Computed values

Formula	Symmetry	Theory	Remark	Compression modulus [GPa]	observed
cubic PbTiO₃	-	vdW-DF2	-	157	PbTiO3 (P4mm): bulk modulus 81.56 GPa
CrPdOSe	Cm	PET-OMat-S (machine-learned potential)	doubtful: it relaxed to a cell whose proportions differ from the given one's by over 8%	97	-
NiPd3	Pm-3m	DFT-PBEsol	-	205	-
MnFePdNi₅	P4/mmm	MACE-MPA-0 (machine-learned potential)	-	181	-
InP	-	DFT (LDA)	-	71	bulk modulus 71 GPa (cubic)
TiWRu₂	P4/mmm	MACE-MPA-0 (machine-learned potential)	-	279	-
ZrW₂Mo	P2/m	DFT-PBE	-	219	-
RuCoAl₂	I4mm	MACE-MPA-0 (machine-learned potential)	-	190	-
GaB₂PAs₂	P3m1	DFT-PBEsol	-	108	-
Cu12Sn3Sb	Pmm2	PET-OMat-S (machine-learned potential)	-	100	-
Li₂SnN₂	P3̄m1	MACE-MPA-0 (machine-learned potential)	-	100	-
B2 NiMn	Pm3̄m	DFT-PBEsol	-	174	-